Computed values

AgNCO (P21/m, No. 11), Cl-on-O substitution (Cl_O), 1 out of 8; r2SCAN+D3(BJ); mean distance between the dopant and the closest atom 2.591 Å
Li2BaSiSSe3 (Cm, No. 8), Cl-on-S substitution (Cl_S), 1 out of 8; HSE06 (remark: doubtful: a label or description may not fit the structure that was computed); mean distance between the dopant and the closest atom 2.447 Å
CsNaPH (P3m1, No. 156), Ge-on-P substitution (Ge_P), 25% Ge doping; r2SCAN (remark: doubtful); mean distance between the dopant and the closest atom 1.616 Å
β-CuCNS (R3m, No. 160), In-on-Cu substitution (In_Cu), 1 out of 8; HSE06; mean distance between the dopant and the closest atom 2.479 Å; atomic volume change ΔΩ/Ω0 5.295 %
Ag4TeO4S (P213), Ti substituting for Ag (6-fold site), 1 in 16; PBEsol; mean distance between the dopant and the closest atom 1.915 Å; atomic volume change ΔΩ/Ω0 2.645 %
Cs2KIrO6 (Fm-3m, No. 225), Cl-on-O substitution (Cl_O), 1 out of 24; r2SCAN; mean distance between the dopant and the closest atom 2.540 Å; atomic volume change ΔΩ/Ω0 4.778 %
TlInTiF6 (Cm), S substituting for F (site 3 of 4), 1 in 24; HSE06 (remark: doubtful: a label or description may not fit the structure that was computed); mean distance between the dopant and the closest atom 2.520 Å
CsICl6 (R-3m, No. 166), Se-on-Cl substitution (Se_Cl), 1 out of 24; r2SCAN; mean distance between the dopant and the closest atom 2.128 Å; atomic volume change ΔΩ/Ω0 14.53 %